Calculated properties

NH₂ adsorbed on a (211) rhodium surface already carrying 1.7 ethylcyclopentadienyl ligands per square nanometer, 1.78 nm² of surface per periodic cell
functional: rev-vdW-DF2
shortest interfacial N–Rh bond, adsorbate N to surface Rh: 2.05 Å
d_N–H of the adsorbed species: 1.02 Å